With Boltzmann equation in PET-MAD, on a structure that the potential relaxed and DFT didn't, we obtain for PbZrSe3 in No. 62 (temperature: 300) a thermal-conductivity-weighted median phonon mean free path at room temperature from the BTE with a machine-learning interatomic potential of 8.4 nm.